{"formula": "gallium arsenide", "case": "iridium in an interstitial position (Ir_i), total magnetization (μB): 1 for q = +2, 2 for q = +1", "xc": "r²SCAN", "remark": "the spin is unsure; from an extrapolated curve; such barriers missed their lab check, and real ones can be far lower", "hole capture barrier Eb (classical, CCD, initial charge state q = +1) [eV]": 0.00}
{"formula": "W(110) (clean surface)", "case": "reaction HfCp(NMe2)3 → C11H22HfN3* + H* (by C-H scission; HfCp(NMe2)3 = (cyclopentadienyl)tris(dimethylamido)hafnium) at a full inhibitor layer of 2,2,6,6-tetramethyl-3,5-heptanedione (enol) (bound by Hthd → C11H19O2* + ½ H2; 1.3 per nm²), surface cell area 1.48 nm²", "xc": "r2SCAN+rVV10", "TS bond length of the reacting C–H pair [Å]": 1.83, "TS bond length of the reacting H–W pair [Å]": 1.99, "TS bond length of the reacting C–W pair [Å]": 3.16}
{"formula": "coherent Ti/ZrN(100) film-substrate system, with Ti strained to the bare substrate", "xc": "r2SCAN+rVV10", "remark": "this method missed its lab check on wetting", "per-atom energy of deposited monolayer 1 relative to the unstrained bulk metal (negative if the film wets the substrate) [eV]": 0.27, "energy change per atom on transferring metal from its unstrained bulk to monolayer 2 [eV]": -0.26, "energy change per atom on transferring metal from its unstrained bulk to monolayer 3 [eV]": 0.10, "surface energy change Δγ at 1 ML, with the film metal referenced to its bulk [J m-2]": 0.42, "mean adatom binding energy in the first ML, gas-phase atom reference (positive = bound) [eV]": 4.60}
{"formula": "amorphous SiO2 surface with an OH density of 4.1 nm⁻²", "case": "reaction aniline → NHPh* + H* (by N-H scission, opening one of the surface's Si-O bonds), 10 Pa gas pressure, 1.45 nm² cell", "xc": "transition-state theory on r2SCAN+rVV10", "remark": "this method missed its lab check on sticking probabilities; one patch of a glass that a learned potential made; the slab has a lower form; with estimated vibrations", "log₁₀ of the Arrhenius prefactor for the surface reaction starting from the adsorbed state, in s⁻¹, at 250 °C": 11.7, "log10 of the surface reaction rate constant relative to the adsorbed state, k in s⁻¹, T = 250 °C": -5.8}
{"formula": "amorphous In-Ga-Zn-O (In:Ga:Zn = 10:1:1)", "case": "O atom (bonded to 4 In; 3.33 Å from the defect) at an O vacancy (charge +2; the missing O was bonded to 3 In; nearest metals In at 2.1 Å, In at 2.3 Å, In at 2.5 Å, In at 2.9 Å and In at 3.4 Å)", "xc": "LAK on r2SCAN geometries", "remark": "such values missed their lab check; a learned potential made the glass", "¹⁷O C_Q [MHz]": 3.02}
{"formula": "amorphous In-Ga-Zn-O (In:Ga:Zn = 5:1:6)", "case": "O atom (bonded to 2 In and 2 Zn; 3.73 Å from the defect) at interstitial H (charge +1; as a hydroxyl; nearest metals Zn at 2.3 Å, In at 2.4 Å, In at 2.5 Å, Zn at 2.6 Å and In at 3.0 Å)", "xc": "LAK on r2SCAN geometries", "remark": "such values missed their lab check; a learned potential made the glass", "¹⁷O C_Q [MHz]": 2.62}
{"formula": "bare Ge(100), with buckled dimers (p(2×2))", "case": "Si atom (bonded to N and 3 C) of intact adsorbed SiMe3(NMe2), coverage 0.78 per nm²", "xc": "r2SCAN on r2SCAN+rVV10 geometries", "ground-state Bader charge of Si [e]": 2.84, "Bader charge on core-ionised Si, counting the hole's positive charge [e]": 2.01, "ΔN_Bader of the adsorbate (core-hole state minus ground state, overestimates charge transfer)": 0.18}
{"formula": "initially bare Al(110), after adsorbing 17.8 Cl per nm²", "case": "removal of one surface atom as AlCl3(g), 0.90 nm² cell", "xc": "rev-vdW-DF2//r2SCAN+rVV10", "remark": "not checked against measurements; a rebuilt layer, which a real surface needn't reach; an upper bound", "minimum removal energy over the sites sampled, any ligands coming from the surface [eV]": 0.88}
{"formula": "bare Cu(111) slab", "case": "N atom (bonded to 2 C and Si, and to Cu of the surface; one of 2 alike) of intact adsorbed SiMe2(NMe2)2, adsorption density 1.14 nm⁻²", "xc": "r2SCAN ΔSCF on r2SCAN+rVV10 geometries", "remark": "its lab check passed, but had no case like this; the hole is probably overscreened in this small cell", "N 1s binding energy (referenced to the Fermi level, calibrated to one measured line) [eV]": 399.41}
{"formula": "Si2N2O with an amorphous structure", "case": "reaction Si-O + HBr → Si-Br + H-O of one molecule with one Si-O bond, attack at the Si of one SiO2N2 unit, 1.62 Å bond picked for low saddle-point energy, leaving O shared by 2 Si with a bridging angle of 120°", "xc": "transition-state theory on r2SCAN+rVV10", "remark": "not checked against measurements; a learned potential made the glass; rough, as the saddle's unstable mode wasn't resolved; the attacked bond doesn't fully break; a higher saddle may lie on the way; no tunnelling or back reaction", "log₁₀(k0/s⁻¹) at 900 °C, with the zero-point term absorbed into the prefactor k0": 12.2}
{"formula": "gas-phase reaction MoO2Br2 + cyclo[CH2SiH2CH2SiH2] → MoO2(CH2SiH2CH2SiH2Br)Br", "case": "second reactant: a molecular model of a carbosilane ring of two Si; surface modeled: a low-k organosilicate", "xc": "r2SCAN-D4//ωB97X-D3(BJ)", "remark": "not checked against measurements", "ΔH‡(298 K) relative to separated reactants on the singlet surface [kJ/mol]": 128.4}
{"formula": "the gas-phase reaction cyclo[C(O)CH2CHCHCHCHCHCH] → cyclo[C(O)CH2CHCHCHCHCCH] + H", "xc": "PBE0-D3(BJ)", "remark": "not checked against measurements; a species has a lower, rearranged form", "heat of reaction, ΔH, at 298 K [kJ/mol]": 393.3, "reaction entropy change, ΔSr, at 298 K and 1 bar [J/(mol K)]": 123}
{"formula": "Co(0001) (clean surface)", "case": "tricarbonyl(trimethylenemethane)ruthenium adsorbed on a full inhibitor layer of aniline (bound by aniline → C6H6N* + ½ H2; 2.0 per nm²), 10 Pa gas pressure, 1.47 nm² cell", "xc": "transition-state theory on rev-vdW-DF2//r2SCAN+rVV10", "remark": "not checked against measurements; it binds more strongly between the inhibitors; rates may be too high at low temperature; the inhibitors move aside, over an unknown barrier; with estimated vibrations", "log10 of the equilibrium fractional coverage of the molecular (non-dissociated) precursor state at 250 °C, ignoring its reactions": -10.9}
{"formula": "amorphous HfO2 with 6.7 F atoms/nm²", "case": "C atom (bonded to 3 H and Si; one of 3 alike) of intact adsorbed SiMe3(NMe2), adsorption density 0.84 nm⁻²", "xc": "PBEsol ΔSCF on r2SCAN+rVV10 geometries", "remark": "not checked against measurements; one small patch, and a learned potential made the glass; the surface is metastable, as it has a lower form", "C 1s BE shift referenced to C attached to 3 H and one Si in TMSDMA vapor [eV]": 0.48}
{"formula": "the gas-phase dissociative electron attachment e⁻ + InFCl → InF + Cl⁻", "xc": "B2GP-PLYP-D3(BJ)//ωB97X-D3(BJ)", "remark": "not checked against measurements", "thermochemical threshold at 0 K [eV]": -1.88}
{"formula": "glassy InGaZnO4", "case": "O atom (bonded to 2 In and 2 Zn; 3.99 Å from the defect) at an O vacancy holding one H (charge -1; as H on metal; the missing O was bonded to 1 In, 1 Ga and 1 Zn; nearest metals In at 1.5 Å, Ga at 1.6 Å, Ga at 2.6 Å, Ga at 3.5 Å and Ga at 3.6 Å)", "xc": "r²SCAN", "remark": "such values missed their lab check; a learned potential made the glass; the structure isn't a minimum in HSE06; metals trap two of the electrons, and in HSE06 such forms are almost never as stable as charge +1", "¹⁷O C_Q [MHz]": 2.17, "η (EFG)": 0.09}
{"formula": "O-vacancy defect in an a-In-Zn-O film composition of In:Zn = 1:5 (atomic)", "xc": "HSE06 (relaxed in HSE06)", "remark": "a learned potential made the glass; not checked against measurements; the RPA puts such levels lower in energy; some of its traps are shallow in r2SCAN, and may ionise in a larger cell", "σ of ε(+2/0) over sites [eV]": 0.34, "standard deviation of the (+2/0) charge transition level over sites, after any downhill hop in each charge state [eV]": 0.31, "site-to-site spread (SD) of the +2/0 CTL, both charge states held at one site [eV]": 0.29}
{"formula": "gaseous LaMe3", "case": "name: trimethyllanthanum", "xc": "ωB97M-V//ωB97X-D3(BJ)", "remark": "not checked against measurements", "ionization energy without geometry relaxation [eV]": 8.21, "adiabatic ionization energy [eV]": 7.32, "vertical electron affinity [eV]": 0.53, "adiabatic electron affinity (EA_a) [eV]": 0.58, "anion VDE [eV]": 0.64}
{"formula": "B2 MgTl", "sg": "#221", "xc": "r2SCAN + Boltzmann transport with electron-phonon scattering", "remark": "this method missed its lab check", "intrinsic (phonon-limited) resistivity ρ at 295 K [uOhm cm]": 8.62, "electron mean free path at 295 K, ρλ/ρph [nm]": 10.3}
{"formula": "a-Si3N4 with 4.3 NH2/nm² and 4.3 NH/nm²", "case": "surface N atom (bonded to 3 H and Si; donating an H bond to N; 0.8 Å below the adsorbate-free surface's top heavy atom) beside intact adsorbed SiCl4, adsorption density 0.86 nm⁻²", "xc": "r2SCAN ΔSCF on r2SCAN+rVV10 geometries", "remark": "its lab check passed, but had no case like this; one small patch, and a learned potential made the glass; the surface is metastable, as it has a lower form; a bond of the surface opens", "N 1s XPS binding energy referred to the vacuum level of the surface before adsorption and calibrated to a single measured peak [eV]": 404.31, "N 1s relative binding energy (substrate line set to zero) [eV]": 3.29, "N 1s XPS shift due to initial-state effects, measured from the substrate's own peak [eV]": 2.41, "N 1s core-level shift from the substrate line (final-state part only) [eV]": 0.88}
{"formula": "wurtzite Al0.67Sc0.33N co-doped with Ca (2.08% of cation sites) and Si (2.08% of cation sites)", "case": "zero pressure, one Al30Sc16SiCaN48 SQS", "xc": "LDA", "remark": "the same calculation in r2SCAN+rVV10 missed its lab check", "thickness-mode electromechanical coupling coefficient kt² [%]": 25.5}
{"formula": "Mo(110) (clean surface)", "case": "reaction toluidine → C7H8N* + H* (by N-H scission; toluidine = p-toluidine), surface cell area 1.12 nm²", "xc": "r2SCAN+rVV10", "remark": "not checked against measurements", "reaction energy from the separated reactants to the adsorbed products, with the surface annealed [eV]": -3.85}
{"formula": "gas-phase bond fission of SnHCl3 yielding SnCl3 + H", "xc": "r2SCAN-D4//ωB97X-D3(BJ)", "remark": "not checked against measurements", "dissociation energy at 0 K [eV]": 2.78}
{"formula": "monoclinic ZrO2", "sg": "P21/c", "case": "interstitial Ti", "xc": "r2SCAN with HSE06 band edges", "remark": "a lower state may be missing; a charge may not be stable", "lowest stable net charge [e]": -2}
{"formula": "4H-SiC", "sg": "P63mc", "case": "Zn on Si's site, 4H polytype, charge 0, spin 1, on the hexagonal site of Si, about Cs symmetry", "xc": "DD-PBE0 on HSE06 geometries", "N↑ − N↓ summed over all C atoms [electrons]": 1.74, "N↑ − N↓ summed over all Si atoms [electrons]": 0.10, "N↑ − N↓ summed over all Zn atoms [electrons]": 0.15}
{"formula": "amorphous indium gallium oxide with an atomic In:Ga ratio of 1:2", "case": "H atom (neighbours Ga at 1.81 Å (which has 4 O), In at 1.87 Å (5 O); nearest O at 2.43 and 2.44 Å) at interstitial H (charge -1; as H on metal; nearest metals Ga at 1.8 Å, In at 1.9 Å, In at 2.7 Å, Ga at 2.9 Å and Ga at 3.4 Å)", "xc": "HSE06 on r2SCAN geometries", "remark": "such values missed their lab check, which had only other elements; a learned potential made the glass; usually not the lowest form at this charge", "²H C_Q [MHz]": 0.075, "η (EFG)": 0.06}
{"formula": "the gas-phase dissociative ionization e⁻ + SiEtF → SiF + C2H5⁺ + 2 e⁻", "xc": "r2SCAN-D4//ωB97X-D3(BJ)", "remark": "not checked against measurements", "thermochemical threshold at 0 K [eV]": 11.06}
{"formula": "Cu2O(100) with 5.6 bridging OH per nm² (a model of copper's native oxide) versus amorphous SiO2 with 4.1 OH per nm²", "case": "initial uptake of HfCl4 after the inhibitor butanethiol (100 Pa; a layer with a one-molecule gap in each cell wherever it stays), precursor at 10 Pa", "xc": "transition-state theory on rev-vdW-DF2//r2SCAN+rVV10 (no better than guessing on published processes)", "remark": "this method missed its lab check on sticking probabilities; first steps on ideal surfaces, not a film's selectivity; one patch of a glass that a learned potential made; the slab has a lower form; this approach missed its lab check on selectivity", "lg of the uptake rate on surface-oxidised Cu relative to that on SiO2, at 350 °C": -10.4}
{"formula": "the aqueous cleavage of the Ga-O bond of Ga(OH)2(H2O)-OSn(OH)3 (a cluster model of an oxide of In, Ga, Zn or Sn, such as IGZO or ITO) by OH⁻", "case": "3 further explicit waters, etchant at 1 mol/L, hydrolysis", "xc": "PBE0-D3(BJ)/SMD//B3LYP-D4", "remark": "this method missed its lab check; includes the metal's uptake of water; the metal may hold too few waters; forms with a further bridge, which can be much lower, were left out", "ΔG of the reactant complex vs. separated reactants (25 °C) [kJ/mol]": -100.5, "free energy change from the separate reactants to the Ga-O bond-breaking transition state at 25 °C [kJ/mol]": -75.3, "Gibbs energy ΔG of the post-reactive complex relative to the reactants at infinite separation (25 °C) [kJ/mol]": -80.5}
{"formula": "an extra Pd atom in amorphous Ru50Ta50", "case": "relaxed from the largest voids, mean over sites", "xc": "RPBE on r2SCAN geometries", "remark": "not checked against measurements; a learned potential made the glass; other atoms move most in some hops", "transition-state solution energy for the easiest hop, relative to bulk palladium [eV]": 1.08}
{"formula": "bare Ru(0001)", "case": "reaction AlMe3 → C3H8Al* + H* (by C-H scission; AlMe3 = trimethylaluminium) at a full inhibitor layer of acetic acid (bound by AcOH → C2H3O2* + ½ H2; 7.6 per nm²), less one molecule per cell,, 1.57 nm² cell", "xc": "rev-vdW-DF2//r2SCAN+rVV10", "remark": "not checked against measurements; the inhibitors move aside, over an unknown barrier", "energy of the adsorbed products relative to the separated reactants [eV]": -0.78}
{"formula": "hydrogen at the coincidence-lattice interface of iridium (111) with the nitrogen-terminated (0001) face of WC-type TaN", "case": "solute coverage 1 atom per 1.02 nm², 16:13 coincidence cell, 13.9° rotation, TaN strained 2.7% and 2.7%", "xc": "r²SCAN", "remark": "this method missed its lab check; an idealized interface, with no sites tried inside the TaN; the fracture surfaces are metastable", "free-surface minus interface segregation energy per solute atom (Rice-Wang, negative = embrittling), with the solute on the TaN fracture surface [eV]": -1.10, "change in ideal work of separation per unit area on solute segregation, solute remaining on the TaN surface [J m-2]": -0.17}